First-principles data

Task: estimate the GGA-PBEsol result for GeMn4Os [Cmmm] (remark: doubtful: it relaxed to a cell whose proportions differ from the given one's by over 8%).
Answer: electronic DOS in a window of about ±0.4 eV centered on the Fermi energy 1.150 states/eV per atom, spin polarisation of the electronic states near the Fermi level -1.66 % and largest single-site spin moment (m_max) 1.874 μB

Q: What does r2SCAN+SOC give for a neutral Nb vacancy (site 4 of 5) in TaNb14Sn [P4/mmm] (32-atom cell)?
A: The electronic DOS in a window of about ±0.4 eV centered on the Fermi energy is 1.023 states/eV per atom.

Task: estimate the HSE result for the Pd_Cu defect (site 2 of 2) in Cu3GaLa2 [Fmmm] (doped with 5.56% palladium).
Answer: electronic DOS in a window of about ±0.4 eV centered on the Fermi energy 0.655 states/eV per atom

Task: estimate the r²SCAN result for the neutral Va_Pt defect (site 4 of 5) in HfMn3Pt12 [P4/mmm] (32-atom host supercell).
Answer: electronic DOS in a window of about ±0.4 eV centered on the Fermi energy 0.629 states/eV per atom, spin polarisation of the electronic states near the Fermi level 15.25 %, total spin magnetic moment of the cell 27.52 μB and largest single-site spin moment (m_max) 4.211 μB

Q: What does HSE give for Pt9InSn2 [P4/mmm]?
A: The electronic DOS in a window of about ±0.4 eV centered on the Fermi energy is 0.373 states/eV per atom.

Task: estimate the r2SCAN+SOC result for Hf substituting for Zr in Zr2V3Ir [P63/mmc] (8.33% Hf).
Answer: electronic DOS in a window of about ±0.4 eV centered on the Fermi energy 0.934 states/eV per atom

Task: estimate the r2SCAN+SOC result for the Zr_Ti defect in Cu3Au-type Pt3Ti (on 1 of 8 sublattice sites).
Answer: electronic DOS in a window of about ±0.4 eV centered on the Fermi energy 0.581 states/eV per atom

Task: estimate the MS1 result for Ba2YCu4O8 [Cmmm].
Answer: electronic DOS in a window of about ±0.4 eV centered on the Fermi energy 0.207 states/eV per atom

Task: estimate the GGA-PBEsol result for the neutral Pd_Ni defect in NiPd3 [P4/mmm] (32-atom host supercell).
Answer: electronic DOS in a window of about ±0.4 eV centered on the Fermi energy 1.467 states/eV per atom, spin polarisation of the electronic states near the Fermi level -35.01 %, total spin magnetic moment of the cell 13.38 μB and largest single-site spin moment (m_max) 0.923 μB

Task: estimate the r2SCAN+D3(BJ)-ATM result for a vanadium-for-Nb substitution (site 1 of 2) in MoNb5Sn2 [P-4m2] (doped with 20% vanadium).
Answer: electronic DOS in a window of about ±0.4 eV centered on the Fermi energy 0.975 states/eV per atom

Task: estimate the LDA result for the neutral In_Mg defect in InMg3 [P6_3/mmc] (24-atom host supercell).
Answer: electronic DOS in a window of about ±0.4 eV centered on the Fermi energy 0.403 states/eV per atom

Task: estimate the HSE result for the neutral Al_i defect in AlSn2Y [P4/mmm] (32-atom host supercell).
Answer: electronic DOS in a window of about ±0.4 eV centered on the Fermi energy 0.362 states/eV per atom

Q: What does GGA-PBEsol give for a neutral C-on-Al antisite in V2AlC MAX phase [P63/mmc] (32-atom cell)?
A: The electronic DOS in a window of about ±0.4 eV centered on the Fermi energy is 0.589 states/eV per atom.

Q: What does vdW-DF3-opt2 give for MgPt2 [I4_1/amd]?
A: The electronic DOS in a window of about ±0.4 eV centered on the Fermi energy is 0.474 states/eV per atom.

Q: What does HSE12s give for Fe10MnPt [P1] (remark: doubtful: this method may have relaxed the cell to another structure than the given one)?
A: The electronic DOS in a window of about ±0.4 eV centered on the Fermi energy is 0.283 states/eV per atom, the spin polarisation of the electronic states near the Fermi level is -21.05 % and the largest single-site spin moment (m_max) is 4.273 μB.

Q: What does SCAN+rVV10 give for the P_Se defect (site 5 of 5) in ordered TaPtSe2.5Te1.5 [P3m1] (on 1 of 20 sublattice sites)?
A: The electronic DOS in a window of about ±0.4 eV centered on the Fermi energy is 0.369 states/eV per atom.

Q: What does SG4 give for the Au_Pd defect in L12 Cu3Pd [Pm-3m] (on 1 of 8 sublattice sites)?
A: The electronic DOS in a window of about ±0.4 eV centered on the Fermi energy is 0.340 states/eV per atom.

Q: What does LDA give for ordered Al0.5Ga0.5 [Amm2]?
A: The electronic DOS in a window of about ±0.4 eV centered on the Fermi energy is 0.373 states/eV per atom.

Task: estimate the GGA-PBEsol result for ordered Hf0.25Zr0.75TaNb [Cm].
Answer: electronic DOS in a window of about ±0.4 eV centered on the Fermi energy 1.330 states/eV per atom and energy relative to the composition-weighted average of HfTaNb and ZrTaNb in their P3m1 forms 0.076 meV per atom

Task: estimate the r2SCAN+SOC result for the neutral Ba_i defect in ordered Ba0.5Sr0.5PdGa [P-3m1] (24-atom host supercell).
Answer: electronic DOS in a window of about ±0.4 eV centered on the Fermi energy 0.611 states/eV per atom

Q: What does HSE give for the Ni_Pt defect in Pt4W [C2/m] (on 1 of 24 sublattice sites)?
A: The electronic DOS in a window of about ±0.4 eV centered on the Fermi energy is 0.597 states/eV per atom.

Q: What does GGA-PBEsol give for Au2Ni6Pb11Sn [Pm]?
A: The electronic DOS in a window of about ±0.4 eV centered on the Fermi energy is 0.490 states/eV per atom and the energy relative to the composition-weighted average of Ni3AuSn6 and Ni3AuPb6 in their R-3m forms is 1.421 meV per atom.

Q: What does r2SCAN+rVV10 give for the Zr_Ta defect in NbRu3TaTi [P4mm] (on 1 of 4 sublattice sites)?
A: The electronic DOS in a window of about ±0.4 eV centered on the Fermi energy is 0.729 states/eV per atom.

Task: estimate the GAM result for the neutral O_i defect in C3N2Zr8 [C2/m] (26-atom host supercell).
Answer: electronic DOS in a window of about ±0.4 eV centered on the Fermi energy 0.366 states/eV per atom